AlZrSbO6 [P42nm], (111) surface, ending in O over Sb, from the bulk band edges / HSE / electron affinity (EA) 3.28 eV
indium(III) phosphide, titanium incorporated on the indium sublattice / r2SCAN+rVV10 with HSE06 band edges / no-phonon line energy for hole trapping by the defect in charge state 0 0.88 eV / Franck–Condon shift for hole capture at charge 0 0.13 eV / avg. phonon energy (h⁺ capture at q = 0) 35 meV / lower limit of the Huang-Rhys parameter for hole capture at q = 0 3.8 / classical barrier ΔE_b for non-radiative hole capture in the 0 charge state 1.07 eV / vertical emission energy for radiative hole capture by the 0 state 0.75 eV
IGZO [P2/m], complex formed by nitrogen incorporated on the oxygen sublattice and a missing indium atom, an ordered alloy / HSE (remark: N_O–v_In(+4) may not be converged) / defect magnetic moment μ in the q = +4 state 0 μB
hafnium orthosilicate [I4₁/amd], fluorine interstitial, in the growth that favours it most / r2SCAN with HSE06 band edges (remark: further charges may be stable) / E_f(q = +1, E_F = E_VBM) 1.88 eV / E_f(q = 0, E_F = E_VBM) 3.67 eV / E_f(q = -1, E_F = E_VBM) 6.01 eV
RhZn [Pm-3m], neutral Rh vacancy, Rh-rich / r²SCAN / formation energy E_f 1.14 eV
Cd3BeS4 [I-42m], S migration by the interstitial mechanism, path: the easiest / r2SCAN on a learned potential's paths / barrier height for migration 0.46 eV
russellite BWO, nitrogen incorporated on the oxygen sublattice, site 4a at 0.23 0.27 0.85 / r2SCAN with HSE06 band edges (remark: further charges may be stable) / (+3/+2) defect level above the top of the valence band 0.57 eV / (+3/+2) defect level below the bottom of the conduction band 2.78 eV / (+2/-1) defect level above the top of the valence band 1.35 eV / (+2/-1) defect level below the bottom of the conduction band 2.01 eV
SrGaAl3O7 [C2/c], random alloy / r²SCAN / V/N 13.4 Å3/atom